We ran r²SCAN+rVV10 on the 119Sn Mössbauer spectrum of Cs2SnAs in Pbcm and found that its Sn isomer shift relative to CaSnO3 or SnO2 is 2.42 mm/s, its quadrupole splitting ΔEQ of Sn is -1.00 mm/s, its principal component of the electric field gradient at the tin site is 11.6 ×10²¹ V/m² and its EFG asymmetry (Sn) is 0.45.
When tin-119 Mössbauer spectra of Li1 Nb1 Ru1 Sn1 in F-43m, cubic is calculated with DFT-r2SCAN, the Sn isomer shift relative to CaSnO3 or SnO2 is 1.32 mm/s and the quadrupole splitting ΔEQ of Sn is 0.00 mm/s.
We ran DFT-r2SCAN on tin-119 Mössbauer spectra of Ir2 Sn3 Ti3 in P-62m, hexagonal and found that its Sn isomer shift relative to CaSnO3 or SnO2 is 1.74 mm/s, its quadrupole splitting ΔEQ of Sn is 1.05 mm/s, its principal component of the electric field gradient at the tin site is -12.6 ×10²¹ V/m² and its EFG asymmetry (Sn) is 0.12.
When tin-119 Mössbauer spectra of Ca1 Sn1 Sr1 in P4/nmm, tetragonal is calculated with DFT-r2SCAN, the Sn isomer shift relative to CaSnO3 or SnO2 is 1.81 mm/s, the quadrupole splitting ΔEQ of Sn is -0.21 mm/s, the principal component of the electric field gradient at the tin site is 2.57 ×10²¹ V/m² and the EFG asymmetry (Sn) is 0.00.
When tin-119 Mössbauer spectra of Sn2 Y3 Zn3 in Cmcm, orthorhombic is calculated with DFT-r2SCAN, the Sn isomer shift relative to CaSnO3 or SnO2 is 1.73 mm/s, the quadrupole splitting ΔEQ of Sn is -0.59 mm/s, the principal component of the electric field gradient at the tin site is 7.07 ×10²¹ V/m² and the EFG asymmetry (Sn) is 0.20.
When the 119Sn Mössbauer spectrum of Rb6SnCl8 in R-3 is calculated with r²SCAN+rVV10, the Sn isomer shift relative to CaSnO3 or SnO2 is 4.35 mm/s, the quadrupole splitting ΔEQ of Sn is -0.07 mm/s, the principal component of the electric field gradient at the tin site is 0.79 ×10²¹ V/m² and the EFG asymmetry (Sn) is 0.00.
We ran DFT-r2SCAN on tin-119 Mössbauer spectra of orthorhombic Ti3Sn and found that its Sn isomer shift relative to CaSnO3 or SnO2 is 1.50 mm/s, its quadrupole splitting ΔEQ of Sn is -0.22 mm/s, its principal component of the electric field gradient at the tin site is 2.34 ×10²¹ V/m² and its EFG asymmetry (Sn) is 0.97.
When tin-119 Mössbauer spectra of As2 Li1 Na1 Sn1 in C2/m, monoclinic is calculated with r²SCAN+rVV10, the Sn isomer shift relative to CaSnO3 or SnO2 is 1.77 mm/s, the quadrupole splitting ΔEQ of Sn is -0.53 mm/s, the principal component of the electric field gradient at the tin site is 6.17 ×10²¹ V/m² and the EFG asymmetry (Sn) is 0.51.
We ran r²SCAN+rVV10 on the 119Sn Mössbauer spectrum of SnHPO3 in Cc and found that its Sn isomer shift relative to CaSnO3 or SnO2 is 3.29 mm/s, its quadrupole splitting ΔEQ of Sn is 2.05 mm/s, its principal component of the electric field gradient at the tin site is -24.6 ×10²¹ V/m² and its EFG asymmetry (Sn) is 0.21.
We ran r²SCAN+rVV10 on tin-119 Mössbauer spectra of Se3 Sn1 Ti1 in P21/m, monoclinic and found that its Sn isomer shift relative to CaSnO3 or SnO2 is 3.20 mm/s, its quadrupole splitting ΔEQ of Sn is -0.68 mm/s, its principal component of the electric field gradient at the tin site is 7.36 ×10²¹ V/m² and its EFG asymmetry (Sn) is 0.88.
When tin-119 Mössbauer spectra of Ge1 Rh5 Sn2 in Pbam, orthorhombic is calculated with DFT-r2SCAN, the Sn isomer shift relative to CaSnO3 or SnO2 is 1.38 mm/s, the quadrupole splitting ΔEQ of Sn is -0.93 mm/s, the principal component of the electric field gradient at the tin site is 11.1 ×10²¹ V/m² and the EFG asymmetry (Sn) is 0.29.
We ran DFT-r2SCAN on tin-119 Mössbauer spectra of La3 Pd1 Pt1 Rh1 Sn3 in P-6, hexagonal and found that its Sn isomer shift relative to CaSnO3 or SnO2 is 1.79 mm/s, its quadrupole splitting ΔEQ of Sn is -0.94 mm/s, its principal component of the electric field gradient at the tin site is 9.94 ×10²¹ V/m² and its EFG asymmetry (Sn) is 0.96.
When tin-119 Mössbauer spectra of Fe4 Nb1 Sn1 in F-43m, cubic is calculated with DFT-r2SCAN, the Sn isomer shift relative to CaSnO3 or SnO2 is 1.23 mm/s and the quadrupole splitting ΔEQ of Sn is 0.00 mm/s.
We ran DFT-r2SCAN on tin-119 Mössbauer spectra of Au1 In1 Sn1 in P-1, triclinic and found that its Sn isomer shift relative to CaSnO3 or SnO2 is 2.44 mm/s, its quadrupole splitting ΔEQ of Sn is 0.32 mm/s, its principal component of the electric field gradient at the tin site is 3.31 ×10²¹ V/m² and its EFG asymmetry (Sn) is 0.99.
When tin-119 Mössbauer spectra of In2 Sn1 in C2/m, monoclinic is calculated with DFT-r2SCAN, the Sn isomer shift relative to CaSnO3 or SnO2 is 2.53 mm/s, the quadrupole splitting ΔEQ of Sn is 0.46 mm/s, the principal component of the electric field gradient at the tin site is -5.37 ×10²¹ V/m² and the EFG asymmetry (Sn) is 0.51.
When tin-119 Mössbauer spectra of Ba1 Mg1 Sn1 in Pnma, orthorhombic is calculated with DFT-r2SCAN, the Sn isomer shift relative to CaSnO3 or SnO2 is 1.83 mm/s, the quadrupole splitting ΔEQ of Sn is -0.60 mm/s, the principal component of the electric field gradient at the tin site is 6.41 ×10²¹ V/m² and the EFG asymmetry (Sn) is 0.90.
We ran DFT-r2SCAN on tin-119 Mössbauer spectra of La1 Mg6 Sn2 in P4/mmm, tetragonal and found that its Sn isomer shift relative to CaSnO3 or SnO2 is 1.98 mm/s, its quadrupole splitting ΔEQ of Sn is -1.25 mm/s, its principal component of the electric field gradient at the tin site is 15.1 ×10²¹ V/m² and its EFG asymmetry (Sn) is 0.00.
We ran DFT-r2SCAN on tin-119 Mössbauer spectra of Al2 Au8 Sn1 in C2/m, monoclinic and found that its Sn isomer shift relative to CaSnO3 or SnO2 is 2.34 mm/s, its quadrupole splitting ΔEQ of Sn is 0.66 mm/s, its principal component of the electric field gradient at the tin site is -7.32 ×10²¹ V/m² and its EFG asymmetry (Sn) is 0.70.
We ran DFT-r2SCAN on the 119Sn Mössbauer spectrum of Y3SnN2 in P63/mmc and found that its Sn isomer shift relative to CaSnO3 or SnO2 is 2.19 mm/s, its quadrupole splitting ΔEQ of Sn is 2.92 mm/s, its principal component of the electric field gradient at the tin site is -35.2 ×10²¹ V/m² and its EFG asymmetry (Sn) is 0.00.
When the 119Sn Mössbauer spectrum of SmZnSn in P63/mmc is calculated with DFT-r2SCAN, the Sn isomer shift relative to CaSnO3 or SnO2 is 1.71 mm/s, the quadrupole splitting ΔEQ of Sn is 0.39 mm/s, the principal component of the electric field gradient at the tin site is -4.74 ×10²¹ V/m² and the EFG asymmetry (Sn) is 0.00.
When the 119Sn Mössbauer spectrum of Co2CuSnGe in Pmma is calculated with DFT-r2SCAN, the Sn isomer shift relative to CaSnO3 or SnO2 is 1.57 mm/s, the quadrupole splitting ΔEQ of Sn is 1.58 mm/s, the principal component of the electric field gradient at the tin site is -18.6 ×10²¹ V/m² and the EFG asymmetry (Sn) is 0.38.
We ran r²SCAN+rVV10 on tin-119 Mössbauer spectra of Rb2 S3 Sn1 in P-1, triclinic and found that its Sn isomer shift relative to CaSnO3 or SnO2 is 1.29 mm/s, its quadrupole splitting ΔEQ of Sn is 1.36 mm/s, its principal component of the electric field gradient at the tin site is -14.5 ×10²¹ V/m² and its EFG asymmetry (Sn) is 0.92.
We ran DFT-r2SCAN on the 119Sn Mössbauer spectrum of MgSnSe2 in R-3m and found that its Sn isomer shift relative to CaSnO3 or SnO2 is 3.98 mm/s, its quadrupole splitting ΔEQ of Sn is -0.01 mm/s, its principal component of the electric field gradient at the tin site is 0.137 ×10²¹ V/m² and its EFG asymmetry (Sn) is 0.00.
When the 119Sn Mössbauer spectrum of Ba2Sn in Fm-3m is calculated with DFT-r2SCAN, the Sn isomer shift relative to CaSnO3 or SnO2 is 1.85 mm/s and the quadrupole splitting ΔEQ of Sn is 0.00 mm/s.
When the 119Sn Mössbauer spectrum of Sc5Al2Sn in I4/mcm is calculated with DFT-r2SCAN, the Sn isomer shift relative to CaSnO3 or SnO2 is 1.70 mm/s, the quadrupole splitting ΔEQ of Sn is 0.43 mm/s, the principal component of the electric field gradient at the tin site is -5.22 ×10²¹ V/m² and the EFG asymmetry (Sn) is 0.00.
We ran DFT-r2SCAN on tin-119 Mössbauer spectra of Ag1 Au7 In2 Sn2 in I4/mmm, tetragonal and found that its Sn isomer shift relative to CaSnO3 or SnO2 is 2.47 mm/s and its quadrupole splitting ΔEQ of Sn is -0.04 mm/s.
When tin-119 Mössbauer spectra of Ag1 Br6 K1 Sn1 in P-31c, trigonal is calculated with r²SCAN+rVV10, the Sn isomer shift relative to CaSnO3 or SnO2 is 1.07 mm/s, the quadrupole splitting ΔEQ of Sn is 0.03 mm/s, the principal component of the electric field gradient at the tin site is -0.31 ×10²¹ V/m² and the EFG asymmetry (Sn) is 0.00.
We ran DFT-r2SCAN on tin-119 Mössbauer spectra of Au5 Sn1 Zn1 in P4/mmm, tetragonal and found that its Sn isomer shift relative to CaSnO3 or SnO2 is 2.27 mm/s and its quadrupole splitting ΔEQ of Sn is -0.03 mm/s.
We ran DFT-r2SCAN on the 119Sn Mössbauer spectrum of Ca2SnS3 in Immm and found that its Sn isomer shift relative to CaSnO3 or SnO2 is 4.04 mm/s, its quadrupole splitting ΔEQ of Sn is 0.47 mm/s, its principal component of the electric field gradient at the tin site is -5.72 ×10²¹ V/m² and its EFG asymmetry (Sn) is 0.03.
We ran DFT-r2SCAN on the 119Sn Mössbauer spectrum of MgNiSn4 in I4/mcm and found that its Sn isomer shift relative to CaSnO3 or SnO2 is 2.47 mm/s, its quadrupole splitting ΔEQ of Sn is 0.38 mm/s, its principal component of the electric field gradient at the tin site is -4.35 ×10²¹ V/m² and its EFG asymmetry (Sn) is 0.59.
We ran DFT-r2SCAN on tin-119 Mössbauer spectra of Mn2 O24 P6 Sn1 V3 in P1, triclinic and found that its Sn isomer shift relative to CaSnO3 or SnO2 is -0.23 mm/s, its quadrupole splitting ΔEQ of Sn is 0.09 mm/s, its principal component of the electric field gradient at the tin site is -1.07 ×10²¹ V/m² and its EFG asymmetry (Sn) is 0.61.
When the 119Sn Mössbauer spectrum of Ag2SnGeSe4 in Pmn21 is calculated with r²SCAN+rVV10, the Sn isomer shift relative to CaSnO3 or SnO2 is 3.34 mm/s, the quadrupole splitting ΔEQ of Sn is 0.81 mm/s, the principal component of the electric field gradient at the tin site is -9.77 ×10²¹ V/m² and the EFG asymmetry (Sn) is 0.12.